DFT results

HSE06 predicts that W on Al's site in wurtzite AlN (P63mc) (charge 0, spin 3/2, about Cs symmetry, nucleus: Al with 4 N at 1.88 to 1.90 Å, 3.2 Å from the atom with the most spin) (remark: the ground state is unsure) has a ²⁷Al C_Q of -0.88 MHz, an electric field gradient asymmetry parameter of 0.53, a N↑ − N↓ in the atom's Voronoi cell of 0.010 electrons, a s-orbital spin population in the atom's PAW sphere of 0.002 electrons, a PAW-sphere p spin population of the atom of 0.002 electrons and a d-orbital spin population in the atom's PAW sphere of 0.003 electrons.
r2SCAN on HSE06 geometries predicts that H in an interstitial position next to an Al vacancy (H_i–V_Al) in θ-Al2O3 (C2/m) (charge 0, spin 1, on the Al site with 4 O at a mean 1.77 Å, about C1 symmetry, nucleus: Al with 4 O at 1.75 to 1.80 Å, 3.4 Å from the atom with the most spin) has a ²⁷Al C_Q of -7.64 MHz and a N↑ − N↓ in the atom's Voronoi cell of -0.003 electrons.